r2SCAN meta-GGA run on tetragonal K2CdGeSe4 (I-4, tetragonal) finished: formation energy from the elements = -0.9 eV atom⁻¹
r2SCAN meta-GGA run on CaLaGa4 (F-43m) finished: ρ = 6.021 g/cc, average distance from each atom to its closest neighbor = 2.977 Å, unit cell dimension a = 7.964 Å, average distance from the Ga site to its 6 nearest neighbors = 2.816 Å
DFT-LDA run on rhombohedral Sr3In2O4Te2 (R-3m, rhombohedral), P = 6 GPa finished: density of electronic states g(E) within roughly 0.4 eV on either side of the Fermi level = 0.273 states/eV per atom
HSE06 hybrid DFT run on hexagonal BaRh3Cu2 (P6/mmm, hexagonal) finished: calculated VBM–CBM gap = 0.0 eV
HSE06+D3(BJ) run on orthorhombic TiBrI2 (Ama2, orthorhombic), +2% [010] uniaxial strain (remark: doubtful) finished: calculated VBM–CBM gap = 0.8 eV
HSE06 hybrid DFT run on β-WO3 (Pbcn, orthorhombic), P = 8 GPa finished: calculated direct band gap = 2.967 eV; vs expt.: WO3 (P21/c) at ambient pressure: smallest direct gap 3.5 eV (direct optical gap, photoelectrochemical)
mBJ run on orthorhombic ZnGeN2 (Pna2_1, orthorhombic), +0.75% [100] uniaxial strain finished: mh* (harmonic average over directions) = 0.638 mₑ
r2SCAN meta-GGA run on V8Pt (I4/mmm) finished: volume = 13 Å³/atom